DFT results

Q: What does DFT-r2SCAN give for an O atom (bonded to 1 In, 1 Ga and 2 Zn; 3.28 Å from the defect) at an O vacancy holding two H (charge 0; as two H on metals; the missing O was bonded to 1 In, 1 Ga and 1 Zn; nearest metals Ga at 1.9 Å, Zn at 2.3 Å, In at 2.5 Å, Ga at 2.8 Å and Ga at 3.1 Å) in InGaZnO4 in the amorphous phase (remark: not checked against measurements; a learned potential made the glass; includes a lasting rearrangement of the glass; with the core hole its sign may differ)?
A: The initial-state O 1s binding-energy shift (relative to its element's mean in the defect-free film) is 0.63 eV and the initial-state O 1s binding-energy shift (relative to the same atom without the defect) is 0.08 eV.